Crystal	Functional	Remark	Relative energy ΔE at the permeation TS (vs. free atom) [eV]	Energy relative to ½ H2 (at the transition state for passing through) [eV]
H/h-BN (one atom on a pristine free-standing monolayer)	HSE06-D3(BJ) on r2SCAN+rVV10 geometries	r2SCAN+rVV10 missed the one such barrier measured; bonds of the sheet break open; partly strain, at r2SCAN+rVV10's lattice constant	3.18	5.44